crystal & symmetry & theory & result & lab value \\
\hline
Li3Fe2V3O8 & C2/m & r2SCAN+U+V (U and V by linear response) & highest r2SCAN+U+V on-site magnetic moment 3.52 μ_B & - \\
Fe4Co2IrPt & P4/mmm & DFT (r2SCAN) & net magnetization 2.25 Bohr magnetons per atom & - \\
ordered Cs$_{0.5}$Rb$_{0.5}$PaSe$_{3}$ & No. 225 & r2SCANh & E$_{f}$ -1.68 eV per atom & - \\
As$_{8}$Cl$_{2}$S$_{9}$ & No. 1 & r2SCAN+D4 & E$_{compound}$ − E$_{competing}$ phases 120 meV per atom & - \\
ordered Ga$_{2}$Se$_{0.5}$S$_{2.5}$ & No. 25 & r2SCAN+rVV10 & volumetric mass density 3.93 g/cc; atomization energy per atom 3.81 eV per atom & - \\
AcF$_{3}$ & No. 194 & r2SCAN+rVV10 & volumetric mass density 7.88 g/cc; E$_{compound}$ − E$_{competing}$ phases 13 meV per atom; atomization energy per atom 6.24 eV per atom & AcF3 (hexagonal, P-3c1): density = 7.88 g/cm³ (298 K) \\
ZrIr3B2 & P6/mmm & DFT (PBE) & theoretical electronic band gap 0.00 eV & - \\
C15 Co$_{2}$Ta & No. 227 & DFT (PBE) & volumetric mass density 13.05 g/cc; E$_{compound}$ − E$_{competing}$ phases 21 meV per atom; atomization energy per atom 6.29 eV per atom; density of states at the Fermi energy 1.32 per eV per atom & Co2Ta (α, MgZn2 type, P63/mmc): density = 12.73 g/cm³ (X-ray density, X-ray diffraction) \\
LuPaRh$_{2}$ & No. 14 & DFT (r2SCAN) & volume per atom 20.3 Å³/atom & - \\
PbCuO2 & Imma & hybrid DFT (HSE06) & E$_{f}$ -0.84 eV per atom & - \\
CsFeGeO$_{4}$ & No. 150 & r2SCAN+U & net magnetization 0.00 Bohr magnetons per atom & - \\
GaSiBr3 & P21/m & DFT (r2SCAN) & volumetric mass density 3.52 g/cc; E$_{compound}$ − E$_{competing}$ phases 50 meV per atom; atomization energy per atom 3.00 eV per atom & - \\
Sc3Zr3C2S4 & R3m & DFT (r2SCAN) & net magnetization 0.00 Bohr magnetons per atom & - \\
AlCeNi$_{2}$ & No. 194 & a learned potential, which relaxed it where DFT didn't & MLIP equilibrium volume V$_{0}$ 17.55 Å³/atom; formation energy ΔE$_{f}$ predicted by a machine-learned interatomic potential (MLIP) for its own relaxed structure -0.531 eV per atom; MLIP hull distance at the MLIP-optimized geometry -5 meV per atom & - \\
AsHfMo & No. 62 & DFT (r2SCAN) & volumetric mass density 11.41 g/cc; E$_{compound}$ − E$_{competing}$ phases 136 meV per atom; atomization energy per atom 5.59 eV per atom; density of states at the Fermi energy 0.75 per eV per atom & - \\
K4La7Cl25 & P21/m & DFT (r2SCAN) & volume per atom 26.9 Å³/atom & - \\